DFT results

Ti5NiBPb2 (space group Amm2); MACE-MPA-0 (machine-learned potential); B_0 113 GPa